Computed values

TiFeN in P4/nmm, spins up-down-up-down by HSE06 hybrid DFT => density of states within about 0.4 eV of the Fermi level 0.263 states/eV per atom, largest spin moment on one atom 2.066 μB
Co5Cu2Al7 in Cmmm by DFT (PBEsol) => density of states within about 0.4 eV of the Fermi level 0.517 states/eV per atom, spin polarisation near the Fermi level -0.74 %, largest spin moment on one atom 0.141 μB
triclinic Al2La2SrGe4 in P-1, atomic ordering with P-1 symmetry by r2SCAN meta-GGA => density of states within about 0.4 eV of the Fermi level 0.417 states/eV per atom, energy relative to the Cm order -5.276 meV/atom
YFe2Al2 in I4/mmm, no spin by HSE06 hybrid DFT => density of states within about 0.4 eV of the Fermi level 0.583 states/eV per atom, energy relative to the ferromagnetic start 1014 meV per Fe atom
trigonal SnVW2Se8 in P3m1, in the unit cell of W2VSnS8 by r²SCAN+rVV10 => density of states within about 0.4 eV of the Fermi level 0.398 states/eV per atom
trigonal ZrMoSeTe3 in P3m1 by SOGGA => density of states within about 0.4 eV of the Fermi level 0.383 states/eV per atom
orthorhombic LuSe5 in Cmcm, +3% biaxial (010) strain at constant perpendicular cell length by TM => density of states within about 0.4 eV of the Fermi level 0.586 states/eV per atom
monoclinic SnCu4Ni2Sb7 in Pm by DFT (PBEsol) => density of states within about 0.4 eV of the Fermi level 0.424 states/eV per atom